Simulation summary

ωB97M-V/SMD//B3LYP-D4 gives Si–C bond breaking by HF₂⁻ ions in aqueous solution for SiF₃–C₂H₅, a cluster model of an unexposed or plasma-treated low-k dielectric film (1 M etchant, 3 more waters treated explicitly, associative channel) (remark: this method missed its lab check) an electronic energy of the product complex relative to the isolated reactants of -160.3 kJ/mol. ωB97M-V/SMD//B3LYP-D4 predicts that aqueous Mo-O scission with HF as the etching species (MoO₂(OH)-OMoO₂OH cluster for MoO₃) (explicit solvation by 6 further H2O, 1 mol dm⁻³ etchant, mechanism in which the metal first coordinates the new ligand) (remark: this method missed its lab check; includes the metal's uptake of water; the metal may hold too few waters; forms with a further bridge, which can be much lower, were left out) has an electronic energy of the product complex relative to the isolated reactants of -89.2 kJ/mol. ωB97M-V/SMD//B3LYP-D4 gives cleavage of the Si-Si linkage in the Si cluster model SiH₃-SiH₃ by aqueous F⁻ (1 M etchant, 6 more waters treated explicitly, associative channel) (remark: this method missed its lab check) an electronic energy of the product complex relative to the isolated reactants of -93.0 kJ/mol. ωB97M-V/SMD//B3LYP-D4 gives aqueous-phase rupture of the Si–O linkage by H2O, facilitated by H₃PO₄, in zirconium silicate modeled as the cluster SiF₃-OZr(OH)₃ (1 M etchant, 3 more waters treated explicitly, associative channel) (remark: this method missed its lab check; includes the metal's uptake of water; the metal may hold too few waters; forms with a further bridge, which can be much lower, were left out) an electronic energy of the product complex relative to the isolated reactants of -128.6 kJ/mol. ωB97M-V/SMD//B3LYP-D4 predicts that the aqueous cleavage of the Sn-O bond of Sn(OH)3-OSn(OH)3 (a cluster model of SnO2) by H3PO4 (1 further explicit water, etchant at 1 mol/L, a path on which the metal first binds the new group) (remark: this method missed its lab check; includes the metal's uptake of water; the metal may hold too few waters; forms with a further bridge, which can be much lower, were left out) has an electronic energy of the product complex relative to the isolated reactants of -109.1 kJ/mol. ωB97M-V/SMD//B3LYP-D4 predicts that the aqueous cleavage of the Si-Ge bond of Si(GeH3)(OH)2-GeH3 (a cluster model of SiGe) by F⁻ (6 further explicit waters, etchant at 1 mol/L, associative path) (remark: this method missed its lab check) has an electronic energy of the product complex relative to the isolated reactants of -132.4 kJ/mol. ωB97M-V/SMD//B3LYP-D4 gives the aqueous-phase reaction of H2O with Si(SiH₃)(OH)₂-SiH₃ (Si cluster model) that breaks the Si-Si bond (model with 6 extra explicit waters, reacting associatively in pure water) (remark: this method missed its lab check) an electronic energy of the product complex relative to the isolated reactants of -151.2 kJ/mol. ωB97M-V/SMD//B3LYP-D4 gives the aqueous cleavage of the Si-N bond of Si(NH2)F2-N(SiH3)2 (a cluster model of silicon nitride) by HF with H3PO4 (3 further explicit waters, etchant at 1 mol/L, its parts already together, associative path) (remark: this method missed its lab check) an electronic energy of the product complex relative to the isolated reactants of -142.3 kJ/mol.